Simulation summary

Within HSE06, Lu3Co2Zn [P4/mmm] is found to have a net magnetic moment μ of 0.2 μB per atom.

Within r²SCAN, Cd4SiGe3N8 [P-4, No. 81] is found to have a directionally averaged hole effective mass (harmonic mean) of 1.153 m0.

Within EAM (force field), TiMoCo10 [R-3, No. 148] is found to have a softest optical mode frequency at q = 0 (negative if unstable) of 76.57 cm⁻¹.

Within GGA-PBEsol, Sc2Ni9Ga [P4/mmm, No. 123] (-2.4% biaxial strain in the (001) plane) is found to have a lattice parameter along the a axis of 3.547 Å, a cell parameter along the c axis of 11.04 Å, a calculated density of 8.226 g/cm³, a mean NN distance of 2.492 Å, a minimum first-shell coordination distance d_min of Ni of 2.476 Å and a d_max from Ni to its first coordination shell of 2.605 Å.

Zr2P2Te [Immm, No. 71] was studied in PET-OMat-S (machine-learned potential), where its G_H equals 36.46 GPa, its Hill-averaged Young's modulus equals 90.39 GPa, its VRH Poisson's ratio equals 0.239, its longitudinal sound velocity v_l (polycrystalline) equals 4.670 km/s, its v_t (polycrystal) equals 2.733 km/s and its Debye temperature from elastic constants equals 307.3 K.

BaCu2P2 [I4/mmm, No. 139] (+1.2% biaxial strain in the (100) plane) was studied in GGA-PBEsol, where its V/N equals 19 Å³/atom.

Within r²SCAN+SOC, Hf3Pb2 [P4/mbm, No. 127] is found to have an electronic density of states near the Fermi level (within about 0.2 eV) of 0.657 states/eV per atom.

Within MACE-MPA-0 (machine-learned potential), Nb3Mn2Pd [P4/mmm, No. 123] is found to have a G_H of 50.92 GPa, a Hill-averaged Young's modulus of 141.1 GPa, a C11 of 289.6 GPa, a C12 of 155.8 GPa, a C13 of 161.0 GPa and a C33 of 314.1 GPa.